Calculations on the band of the torsion of OH bonded to Si (mixed with the bend of OH bonded to Ta; the higher in wavenumber of 2 such; one mode per cell) at the reacting site before the step Ta-O-H* + HfCl4 → Ta-O-HfCl3* + HCl (earlier: TaCl5 binds at O-H and loses Cl as HCl, then H2O replaces the grafted group's Cl with OH, releasing HCl (four times)) on hydroxylated α-cristobalite SiO₂(101) (single silanols, 4.9 OH/nm²) (cell covering 1.6 square nanometres) with r²SCAN+rVV10 (remark: not checked against measurements) yield an infrared intensity (per cell, field normal to the surface) of 18 km/mol.
Calculations on the band of the bend of SiH bonded to three Si (the lower in wavenumber of 2 such; one mode per cell) at the reacting site after the step Si2H5* → SiH* + SiH4(g) (at two bonded surface atoms (Si-Si2H5 and Si-H)) on otherwise H-covered Si(110) (1.3 nm² cell) with r²SCAN+rVV10 (remark: not checked against measurements; the product may have lower forms) yield an infrared intensity (per cell, field normal to the surface) of 1.0 km/mol.
With r²SCAN+rVV10, we obtain for the band of the antisymmetric Hf-O stretch of O bonded to four Hf (one mode per cell) at the reacting site before the step (O)2HfCl2* + H2O → (O)2HfCl(OH)* + HCl (earlier: HfCl4 binds at O-H and loses Cl as HCl, then the grafted group loses Cl as HCl to another O-H) on OH-covered monoclinic HfO₂(1̄11) (2.3 terminal OH nm⁻², 2.3 bridging OH nm⁻²) (cell covering 1.3 square nanometres) (remark: not checked against measurements; less sure, as it couples to atoms that were held) an infrared intensity (per cell, field normal to the surface) of 15 km/mol.
With DFT-PBEsol, we obtain for the band of the Si-H stretch of SiH2 bonded to N and O (the lower in wavenumber of 2 such; one mode per cell) at the reacting site before the step O-SiH2(NHtBu)* + H2O → O-SiH2(OH)* + tBuNH2 (earlier: SiH2(NHtBu)2 binds at O-H and loses NHtBu as tBuNH2) on a-InGaZnO₄ terminated by OH at an areal density of 6.9 nm⁻² (cell covering 1.2 square nanometres) (remark: not checked against measurements; one small patch, and a learned potential made the glass) an infrared intensity (per cell, field normal to the surface) of 23 km/mol.